Simulation summary

formula & symmetry & case & theory & remark & result \\
\hline
Si–Ge scission by HF₂⁻(aq) in SiGe underneath its native oxide (cluster model: Si(OSiH₃)₃-GeH₃) & - & 1 M etchant, 3 more waters treated explicitly, associative channel & PBE0-D3(BJ)/SMD//B3LYP-D4 & this method missed its lab check & Gibbs energy of the product complex relative to the separated reactants (25 °C) -67.1 kJ/mol \\
am-SiO₂ with a surface OH concentration of 4.1 per nm² & - & C atom (in C8H25N4Sn; bonded to 3 H and N; one of 8 alike) of reacted Sn(NMe2)4 (turned into C8H25N4Sn (with H from the slab, on O)), coverage = 0.69/nm2 & PBEsol ΔSCF on r²SCAN+rVV10 geometries & not checked against measurements; one small patch, and a learned potential made the glass; the surface is metastable, as it has a lower form; other products may be lower & core-level C 1s binding-energy shift (relative to C bonded to 3 H and N in gaseous Sn(NMe2)4) 0.23 eV \\
β-Si3N4(10-10) with 4.5 NH2 and 4.5 NH per nm² & - & recoil ejection of Si(NH2) from the surface, kick along the outward normal to the group Si(NH2) as a whole, which has 3 Si-N bonds to the surface and whose Si lies 2.23 Å below the highest atom, 1.32 nm² cell at 0 K & r²SCAN molecular dynamics & not checked against measurements; the threshold for a recoil of one of its atoms alone could be quite different & threshold recoil energy 18.0 eV; ratio of the threshold recoil energy to the frozen-atom removal energy 1.43 \\
cubic Ir & Fm3̄m, no. 225 & unsupported (110) film with a thickness of 1.09 nm, made, 8-atomic-layer slab, ordered F adsorption on the top side at a coverage of 9.5 × 10¹⁴ atoms/cm², conduction along [11̄0] at 300 K & PBEsol + non-self-consistent spin-orbit coupling on rescaled r²SCAN geometries & not checked against measurements; functionals differ widely on its moments & ballistic conductance per width 17.9 G₀/nm; ballistic conductance per cross-sectional area 1.28 ×10¹⁵ S/m²; ratio to the bulk's ballistic conductance per area 0.659; ratio to the bulk's conductivity (at the same constant relaxation time) 0.454 \\
the reaction SiH4* → SiH3* + H* on Co/Si-terminated CoSi(100) precovered with 20.5 Co per nm² & - & 1.17 nm² cell & harmonic transition-state theory on RPBE//rev-vdW-DF2 & the barrier may be too low, as DFT didn't follow the whole path & log10 of the reaction probability per collision from the gas (300 °C) 0.0 \\
an adatom of Cl on free-standing monolayer antimonene (buckled honeycomb) & - & - & hybrid DFT (HSE06) & not checked against measurements & formation energy when neutral (from Cl2 gas) -0.46 eV \\
clean (0001) surface of Ru & - & reaction B2H6 → H* + B2H5* (dissociative adsorption), surface supercell of 1.01 nm² & r²SCAN+rVV10 & other bonds change too & zero-point correction to the reaction energy (from the separated reactants to the product) -0.24 eV \\
adatom-reconstructed clean Ge(111)-2×2 & - & neutral As atom on Ge's site, surface supercell of 1.66 nm² & rev-vdW-DF2//r²SCAN+rVV10 & r2SCAN+rVV10 missed its lab check & segregation energy from the sixth atomic layer to an adatom's place (negative if favourable) -0.34 eV; segregation energy from the sixth atomic layer to the top atomic layer (a threefold site) (negative if favourable) -0.83 eV; segregation energy from the sixth atomic layer to the second atomic layer (negative if favourable) -0.53 eV; segregation energy from the sixth atomic layer to the third atomic layer (negative if favourable) -0.20 eV \\